Crystal	Symmetry	Functional	Remark	Magnetization M [μB/atom]
tetragonal NaPd2In	I4/mmm	r2SCAN	-	0.00
rhombohedral Cs2CuInCl6	R3m	rev-vdW-DF2	-	0.00
tetragonal CaAu6P2	I4/mmm	r2SCAN+rVV10	-	0.00
Rb2K2CdP2	R-3m	r2SCAN+rVV10	-	0.00
tetragonal MgIn2F4	I4/mmm	r2SCAN+rVV10	-	0.00
orthorhombic TaNi2TeSe	Pnma	r2SCAN+rVV10	-	0.00
orthorhombic LiSnAs	Pca21	r2SCAN	-	0.00
monoclinic Pr4O5Se	Cm	r2SCAN	4f moments left out	0.00